First-principles data

| formula | system | method | remark | lower limit of log10 of the uptake rate on hydroxylated Si over that on SiOCH (150 °C) | upper limit of log10 of the uptake rate on hydroxylated Si over that on SiOCH (150 °C) |
|---|---|---|---|---|---|
| Si(100)-(2×1), with one OH and one H on each dimer, and every OH on the same side of the row versus methylated amorphous SiO2 (a model of SiOCH), with 2.8 Si-CH3 and 1.4 OH per nm² | initial uptake of bis(ethylcyclopentadienyl)ruthenium after the inhibitor (dimethylamino)trimethylsilane (100 Pa; a layer with a one-molecule gap in each cell wherever it stays, which leaves SiOCH with none), precursor pressure of 10 Pa | transition-state theory on HSE06-D3(BJ)//r2SCAN+rVV10 (no better than guessing on published processes) | r2SCAN+rVV10 missed its lab check on sticking probabilities; first steps on ideal surfaces, not a film's selectivity; one patch of a glass that a learned potential made; the limits are for a further step that takes 1 s or no time; the slab may have a lower form; this approach missed its lab check on selectivity; uptake on SiOCH may be too high | -20.1 | -16.8 |